Calculated properties

| Crystal | Space group | Case | Functional | Remark | Result |
|---|---|---|---|---|---|
| 3R-MoS2 | R3m | Gd on Mo's site, in the growth that favours it most, with chemical potentials relative to the elements of -6.14 eV for Gd and -2.97 eV for Mo | r²SCAN+rVV10 with HSE06 band edges | an unsure finite-size correction; the guest's 4f shell is frozen; not checked against measurements | formation energy with Fermi level at valence band top (charge -3) 6.62 eV |
| orthorhombic antimony sulfide | - | P interstitial, growth conditions chosen to minimise the dopant's formation energy, P chemical potential 0 eV referenced to the element | r²SCAN+rVV10 with HSE06 band edges | a lower state may be missing; not checked against measurements | formation energy with Fermi level at valence band top (charge +4) -2.03 eV; formation energy with Fermi level at valence band top (charge +3) -1.67 eV; formation energy with Fermi level at valence band top (charge +1) 0.25 eV; formation energy with Fermi level at valence band top (charge 0) 1.65 eV; formation energy with Fermi level at valence band top (charge -1) 2.35 eV; formation energy with Fermi level at valence band top (charge -2) 4.46 eV |
| luzonite Ga3AlAs4 | P-43m | interstitial K, an ordered alloy, in the growth that favours it most, with chemical potentials relative to the elements of -0.83 eV for K | r²SCAN with HSE06 band edges | a lower state may be missing; not checked against measurements | formation energy with Fermi level at valence band top (charge +1) 2.54 eV; formation energy with Fermi level in mid gap 3.37 eV |
| ferroelectric LiNbO3 | R3c | Zr on Nb's site, with the pure elements as reservoirs | HSE06 | a hybrid suits this metal reservoir poorly; not checked against measurements | formation energy with Fermi level at valence band top (charge +1) -0.62 eV |
| rhombohedral LAO | R-3c, no. 167 | Zn interstitial, growth conditions chosen to minimise the dopant's formation energy, Zn chemical potential 0 eV referenced to the element | r²SCAN with HSE06 band edges | a lower state may be missing; not checked against measurements | formation energy with Fermi level at valence band top (charge +2) 0.30 eV; formation energy with Fermi level at valence band top (charge +1) 4.60 eV; formation energy with Fermi level at valence band top (charge 0) 9.38 eV; formation energy with Fermi level at valence band top (charge -1) 14.34 eV; formation energy with Fermi level in mid gap 5.62 eV |
| Ga7AlAs8 | F-43m, no. 216 | Cu substitutional on Al, ordered alloy, under the most favorable growth conditions for the defect, Δμ_Cu = 0 eV and Δμ_Al = -1.24 eV relative to the elemental phases | r²SCAN with HSE06 band edges | not checked against measurements | formation energy with Fermi level at valence band top (charge 0) 1.51 eV; formation energy with Fermi level at valence band top (charge -1) 1.65 eV; formation energy with Fermi level at valence band top (charge -2) 2.25 eV; formation energy with Fermi level in mid gap 0.77 eV |
| MgZn3Se4 | P-43m, no. 215 | Gd substitutional on Zn, ordered alloy, μ(Gd) = 0 eV, μ(Zn) = 0 eV, with μ = 0 for each pure element | r²SCAN with HSE06 band edges + a hydrogenic model with r²SCAN's band mass | the guest's 4f shell is frozen; not checked against measurements | formation energy with Fermi level at valence band top (charge 0) -0.71 eV |
| InAl3P4 | P-43m, no. 215 | Ca substitutional on Al, ordered structure, atoms exchanged with the bulk elements | HSE06 | not converged with the cell's size; not checked against measurements | formation energy with Fermi level at valence band top (charge 0) 1.64 eV |
| ferroelectric lithium tantalate | R3c, no. 161 | Cd substitutional on Li, growth conditions chosen to minimise the dopant's formation energy, chemical potentials of 0 eV (Cd) and -2.36 eV (Li) referenced to the elements | r²SCAN with HSE06 band edges | not checked against measurements | formation energy with Fermi level at valence band top (charge +1) -3.02 eV; formation energy with Fermi level in mid gap -0.30 eV |
| zirconium orthosilicate | I4_1/amd, no. 141 | Mo interstitial, Δμ_i = 0 for all elements, relative to the elemental phases | HSE06 | a lower state may be missing; an unsure finite-size correction; a hybrid suits this metal reservoir poorly; not checked against measurements | formation energy with Fermi level at valence band top (charge +6) -9.50 eV |
| rhombohedral yttrium oxyfluoride | - | Co substitutional on Y, growth conditions chosen to minimise the dopant's formation energy, chemical potentials of -1.77 eV (Co) and -8.27 eV (Y) referenced to the elements | r²SCAN with HSE06 band edges | an unsure finite-size correction; not checked against measurements | formation energy with Fermi level at valence band top (charge -4) 22.78 eV |
| Al2SbAs | P-4m2, no. 115 | Mn interstitial, atomically ordered alloy, growth limit most favourable to defect formation, manganese chemical potential of -0.45 eV measured from the element | r²SCAN+rVV10 with HSE06 band edges | a lower state may be missing; the defect may not keep this charge in a larger cell; an unsure finite-size correction; not checked against measurements | formation energy with Fermi level at valence band top (charge +3) 1.09 eV |
| HfZrO4 | P21 | Ag on Hf's site, an ordered alloy, with the pure elements as reservoirs | HSE06 | a hybrid suits this metal reservoir poorly; not checked against measurements | formation energy with Fermi level at valence band top (charge -3) 19.46 eV |
| rutile GeO2 | P42/mnm | Se on O's site, in the growth that favours it most, with chemical potentials relative to the elements of -0.47 eV for Se and -2.73 eV for O | r²SCAN with HSE06 band edges | not checked against measurements | formation energy with Fermi level at valence band top (charge +1) 3.55 eV; formation energy with Fermi level at valence band top (charge 0) 5.42 eV |
| YAl3N4 | Cm, no. 8 | Rh substitutional on Al, chemically ordered alloy, 2a site, 4 N neighbors, mean bond length 1.95 Å, elemental reservoirs | HSE06 | a hybrid suits this metal reservoir poorly; not checked against measurements | formation energy with Fermi level at valence band top (charge -2) 10.23 eV |
| Al7BN8 | Cm, no. 8 | Cr substitutional on Al, ordered alloy, Wyckoff position 4b coordinated by 4 N atoms at 1.90 Å on average, in the growth limit that minimizes the defect formation energy, with Cr and Al chemical potentials of 0 and -1.51 eV referenced to the pure elements | r²SCAN with HSE06 band edges | the host itself is unstable; the chemical potentials are unsure; an unsure finite-size correction; not checked against measurements | formation energy with Fermi level at valence band top (charge +3) -3.38 eV; formation energy with Fermi level at valence band top (charge -3) 14.71 eV |